First-principles data

When dissolved Fe in niobium silicide (NbSi2) (P6222, No. 180) (rich limits from the elemental reference phases or the onset of spontaneous vacancy formation, neglecting secondary compound phases) is calculated with DFT (r2SCAN) (remark: this method missed its lab check; this route is in doubt), the equilibrium activation energy of diffusion by Nb vacancies, from its most stable site (Nb-rich) is 10.24 eV and the equilibrium activation energy of diffusion by Nb vacancies, from its most stable site (Si-rich) is 6.90 eV.